rhombohedral PbSi5N8 (space group R-3m, #166), O incorporated on the N sublattice (next to 1 Pb and 3 Si), substitution level 1/16; DFT-PBEsol; average distance from the impurity site to the 4 nearest atoms 2.153 angstrom; ΔV_atom/V_atom 13.69 %
trigonal Cd5HgSe5Te (space group P3m1, #156), Li incorporated on the Cd sublattice (site 4 of 5), substitution level 1/15; DFT-PBEsol (remark: doubtful); average distance from the impurity site to the 4 nearest atoms 2.557 angstrom
trigonal ordered Ge0.25Si0.75 (space group P3m1, #156), Ga incorporated on the Si sublattice (site 9 of 9), with 11.1% gallium; DFT-PBEsol (remark: doubtful); average distance from the impurity site to the 4 nearest atoms 2.445 angstrom; ΔV_atom/V_atom 1.391 %
greenockite (cadmium sulphide), Sb incorporated on the Cd sublattice, with 25% antimony; DFT-PBEsol; average distance from the impurity site to the 4 nearest atoms 2.798 angstrom; ΔV_atom/V_atom 0.390 %